Calculations on a sheet of ZrSSe in R3m (1 layer) with r2SCAN+rVV10 (remark: doubtful) yield an electron affinity of 5.62 eV.
With GGA-PBE, we obtain for a (10-10)-oriented surface of wurtzite SiC (5.4 Å film, hydrogen-capped) an electron affinity of 1.63 eV.
Calculations on a 2D slab of TlGaSeTe in R3m, no. 160 (1 layer) with rev-vdW-DF2 (remark: doubtful) yield an electron affinity of 5.10 eV.
With GGA-PBE, we obtain for a (11-20)-oriented surface of Si2CGe in P3m1, no. 156 (3.5 Å film) an electron affinity of 4.45 eV.
Calculations on a 2D slab of BiSbTe3 in R3m, no. 160 (3 layers) with GGA-PBE (remark: doubtful) yield an electron affinity of 4.45 eV.
Calculations on the (100) surface of Ga2AlAsSb2 in Imm2 (8.6 Å film) with HSE06@PBE yield an electron affinity of 3.89 eV.
Calculations on a 2D slab of WSeTe in P6_3mc, no. 186 (2 layers) with rev-vdW-DF2 (remark: doubtful) yield an electron affinity of 4.68 eV.
Calculations on the (11-20) surface of CdZnSSe in R3m (8.1 Å film) with PBEsol+D3(BJ) yield an electron affinity of 4.13 eV.
Calculations on a (010)-oriented surface of RbAgHfTe3 in P2_1/m, no. 11 (4.2 Å film) with GGA-PBEsol yield an electron affinity of 3.81 eV.
With HSE, we obtain for a 2D slab of Bi6Te6SeS2 an electron affinity of 4.48 eV.
Calculations on a sheet of AlNbAs2Br2 in Pm (1 layer) with HSE06@PBE (remark: doubtful) yield an electron affinity of 4.47 eV.
Calculations on a (010)-oriented surface of NaAgH2F4 in C2/m, no. 12 (5.3 Å film) with HSEsol yield an electron affinity of 2.39 eV.
With PBE+D3(BJ), we obtain for a 2D slab of GaS in R-3m, no. 166 (3 layers) an electron affinity of 4.00 eV.
With HSEsol, we obtain for a sheet of Bi2BrI5 in Cm (1 layer) (remark: doubtful) an electron affinity of 3.97 eV.
With RPBE+D3, we obtain for a (11-20)-oriented surface of ordered Mg0.5Zn0.5S0.5Se0.5 in P3m1, no. 156 (6.1 Å film) an electron affinity of 3.24 eV.
Calculations on a sheet of MoTe4Br in P-1 (2 layers) with HSE06@PBE yield an electron affinity of 3.75 eV.
With HSE, we obtain for the (001) surface of Ge in P43212 (5.3 Å film, hydrogen-capped) an electron affinity of 3.13 eV.
Calculations on a (001)-oriented surface of m-ZrO2 (8.0 Å film) with HSE (remark: doubtful: a label or description may not fit the structure that was computed) yield an electron affinity of 2.69 eV. Experimentally, ZrO2 (phase not stated) has an electron affinity of 2.07 eV.
Calculations on a (100)-oriented surface of rutile SnO2 in P4_2/mnm, no. 136 (11.9 Å film) with PW91 yield an electron affinity of 6.61 eV. When SnO2 (P42/mnm) is measured, the electron affinity is 4.8 eV.
With HSE, we obtain for a (010)-oriented surface of Lu2YN3 in Immm, no. 71 (7.2 Å film) an electron affinity of 2.43 eV.
With DFT-LDA, we obtain for a (111)-oriented surface of Si-I (12.6 Å film, hydrogen-capped) an electron affinity of 4.00 eV.
With GGA-PBEsol, we obtain for a (10-10)-oriented surface of BaCa2F6 in P-3m1, no. 164 (3.5 Å film) an electron affinity of 1.96 eV.
With HSE06@PBE, we obtain for a (100)-oriented surface of ordered MgSn0.5Si0.5N2 in I-4, no. 82 (11.8 Å film) an electron affinity of 5.16 eV.
Calculations on a 2D slab of ordered GaSe0.5S0.5 in R3m, no. 160 (1 layer) with PBE+D3(BJ) (remark: doubtful) yield an electron affinity of 3.79 eV.